{"compound": "tetragonal PbGeO2", "space_group": "P4/nmm, No. 129", "method": "vdW-DF-cx", "electron effective mass [electron masses]": 0.33}
{"compound": "trigonal ZnCdTe2", "space_group": "P3m1, No. 156", "system": "(0001) biaxial strain, ε = -0.75%", "method": "mBJ", "electron effective mass [electron masses]": 0.16}
{"compound": "trigonal CdMgSSe", "space_group": "P3m1, No. 156", "system": "+3.6% uniaxial strain parallel to [11-20]", "method": "DFT-PBEsol", "electron effective mass [electron masses]": 0.16}
{"compound": "monoclinic GeSiO4", "space_group": "P21, No. 4", "system": "+1.6% biaxial strain in (001), no Poisson relaxation", "method": "DFT-PBEsol", "electron effective mass [electron masses]": 0.58}
{"compound": "orthorhombic titanium orthosilicate", "space_group": "Cmmm, No. 65", "method": "mBJ", "electron effective mass [electron masses]": 1.09}
{"compound": "GeBi4Te7", "space_group": "P-3m1", "method": "DFT (LDA)", "electron effective mass [electron masses]": 0.11, "measured": "electron mass 0.27 m_e (conductivity mass, strongly degenerate n-type, reflectivity)"}
{"compound": "monoclinic CdMgS10", "space_group": "C2/m, No. 12", "method": "GLLB-SC", "remark": "doubtful", "electron effective mass [electron masses]": 0.74}
{"compound": "gamma-copper monobromide", "space_group": "F-43m, No. 216", "method": "PBE+U", "electron effective mass [electron masses]": 0.21, "measured": "electron mass 0.25 m_e (cubic (Td), single crystal)"}
{"compound": "tetragonal GaInCu2S4", "space_group": "I-4, No. 82", "system": "(001) biaxial strain, ε = -0.5%", "method": "DFT-PBE", "electron effective mass [electron masses]": 0.07}
{"compound": "MgZnO2", "space_group": "R3m", "system": "at 6 GPa", "method": "DFT-PBE", "electron effective mass [electron masses]": 0.24}
{"compound": "trigonal AlGaInAs3", "space_group": "P3m1, No. 156", "method": "DFT-r2SCAN", "electron effective mass [electron masses]": 0.04}
{"compound": "Al4AsSb3", "space_group": "Cm", "system": "-1.5% biaxial strain in the (010) plane", "method": "DFT-PBE", "remark": "doubtful", "electron effective mass [electron masses]": 0.12}
{"compound": "orthorhombic Al2In5PAs6", "space_group": "Imm2, No. 44", "system": "(001) biaxial strain, ε = -1.5%", "method": "DFT-PBE", "electron effective mass [electron masses]": 0.03}
{"compound": "monoclinic niobia", "space_group": "P2/m, No. 10", "system": "-2% uniaxial strain parallel to [010]", "method": "DFT-r2SCAN", "electron effective mass [electron masses]": 0.88, "measured": "unstrained Nb2O5 (phase not stated): electron mass 3 m_e (density-of-states)"}
{"compound": "orthorhombic sodium metagermanate", "space_group": "Cmc21, No. 36", "system": "under an applied pressure of 5 GPa", "method": "AM05", "electron effective mass [electron masses]": 0.43}
{"compound": "hexagonal actinium(III) chloride", "space_group": "P63/m, No. 176", "method": "rev-vdW-DF2", "electron effective mass [electron masses]": 0.90}
{"compound": "Zn2HfSnN4", "space_group": "Pc", "system": "+1.5% uniaxial strain along [010]", "method": "DFT-PBE", "electron effective mass [electron masses]": 0.20}
{"compound": "cubic BAs", "space_group": "F-43m", "method": "GFN1-xTB (tight binding)", "electron effective mass [electron masses]": 0.35}
{"compound": "In6Se5S", "system": "nanosheet", "method": "DFT-PBE", "electron effective mass [electron masses]": 0.19}
{"compound": "brannerite-type zinc metavanadate", "space_group": "C2/m, No. 12", "method": "GLLB-SC", "remark": "doubtful", "electron effective mass [electron masses]": 2.03}
{"compound": "tetragonal CdCu2SiSe4", "space_group": "I-4, No. 82", "system": "(001) biaxial strain, ε = -1.2%", "method": "DFT-PBEsol", "electron effective mass [electron masses]": 0.06}
{"compound": "monoclinic AlGaInP3", "space_group": "Cm, No. 8", "method": "PBE+D3(BJ)", "electron effective mass [electron masses]": 0.36}
{"compound": "pyrochlore silver tantalate", "system": "+2.4% biaxial strain in (110), no Poisson relaxation", "method": "DFT-PBE", "electron effective mass [electron masses]": 0.40}
{"compound": "InGa5N6", "space_group": "Cm", "method": "DFT (LDA)", "electron effective mass [electron masses]": 0.16}
{"compound": "orthorhombic tin(II) oxide", "space_group": "Cmc21, No. 36", "system": "under an applied pressure of 0.5 GPa", "method": "SCAN", "electron effective mass [electron masses]": 0.27}
{"compound": "M'-YTaO4", "space_group": "P2/c", "system": "-1% biaxial strain in the (100) plane", "method": "DFT-PBEsol", "electron effective mass [electron masses]": 1.66}
{"compound": "orthorhombic disilicon dinitride oxide", "space_group": "Cmc21, No. 36", "system": "(010) biaxial strain, ε = -1.5%", "method": "DFT-PBEsol", "electron effective mass [electron masses]": 0.46}
{"compound": "cubic BaZrO3", "space_group": "Pm-3m", "system": "at 9 GPa", "method": "DFT-PBEsol", "electron effective mass [electron masses]": 0.48}
{"compound": "monoclinic Li3Na3Cl4I2", "space_group": "P2/m, No. 10", "system": "(100) biaxial strain, ε = +3%", "method": "DFT-PBEsol", "electron effective mass [electron masses]": 0.40}
{"compound": "orthorhombic tritantalum pentanitride", "space_group": "Imm2, No. 44", "system": "(001) biaxial strain, ε = -1.5%", "method": "DFT (LDA)", "electron effective mass [electron masses]": 1.16}
{"compound": "trigonal Sn3S5Se", "space_group": "P3m1, No. 156", "method": "PBE+D3(BJ)", "electron effective mass [electron masses]": 0.37}
{"compound": "monoclinic Al3ScZn2O8", "space_group": "Cm, No. 8", "method": "revPBE", "electron effective mass [electron masses]": 0.37}